First-principles data

1. 6-monolayer-thick MoS2 film with AbA/BcB/CaC/AbA/BcB/CaC stacking order, anion positions in capital letters, lowest atomic plane first: rev-vdW-DF2 with spin-orbit coupling (remark: not checked against measurements) fraction of the CBM state localized on layer 5 from the bottom 2 %, fraction of the CBM state localized on layer 6 from the bottom 0.00 %
2. amorphous In-Ga-Zn oxide (In:Ga:Zn = 2:3:1), In atom (neighbours O at 2.07, 2.09, 2.18 and 2.27 Å; H at 1.79 Å; nearest metal Ga at 3.04 Å; 1.79 Å from the defect) at interstitial H (charge -1; as H on metal; nearest metals In at 1.8 Å, In at 2.1 Å, Ga at 2.9 Å, In at 3.0 Å and Ga at 3.4 Å): DFT-r2SCAN (remark: such values missed their lab check, which had only other elements; a learned potential made the glass; usually not the lowest form at this charge) C_Q(¹¹⁵In) 353 MHz, EFG tensor asymmetry 0.35
3. the reaction Al(CH3CH(CH2)CH3)Br* → AlBr* + CH3CH(CH2)CH3* on Al-terminated γ-TiAl(110): optB88-vdW//rev-vdW-DF2 (remark: the same calculation in rev-vdW-DF2 missed its lab check) activation energy (E_a) relative to the adsorbed reactant state 0.43 eV
4. a free-standing (001) film of 6 cation layers cut from tetragonal (P42/nmc) HfO2, indexed on a 3.6 × 3.6 × 5.2 Å cell, at -3% biaxial strain, bare: HSE06 on r2SCAN+rVV10 geometries (remark: not checked against measurements; the k-mesh can miss a band edge) bulk-referenced electron affinity (average of the two surfaces) 2.83 eV